First-principles data

[r2SCAN] HgCdSTe in R3m, at 2 GPa: unit cell dimension a = 4.361 Å, c = 21.38 Å, density = 6.685 g/cc, average nearest-neighbor distance = 2.595 Å, mean first-shell distance ⟨R⟩ for the Cd site = 2.504 Å
[PBE] CuAu-ordered Ga2AsP in P-4m2: minimum optical phonon frequency ω_min at the Γ point (imaginary modes negative) = 87.08 cm⁻¹